{"compound": "monoclinic Au2 In3 La1", "space_group": "C2/m", "method": "r²SCAN", "density ρ [g/cm³]": 10.04, "formation energy with respect to competing phases [meV/atom]": 31, "cohesive energy [eV per atom]": 3.59, "total density of states (TDOS) at E_F [per eV per atom]": 0.31}
{"compound": "orthorhombic Bi2 Ca1 O9 Ta2", "space_group": "Cmc2_1", "method": "r²SCAN", "hole polaron level above the VBM [eV]": 1.34, "self-trapping energy E_ST of a hole [eV]": 0.53}
{"compound": "monoclinic Ba24 Ga1 O36 Sr11", "space_group": "Pm", "method": "r2SCAN0", "computed bandgap energy [eV]": 2.62}
{"compound": "Zn3(AsO4)2", "space_group": "P21/c", "method": "r²SCAN", "computed bandgap energy [eV]": 2.96}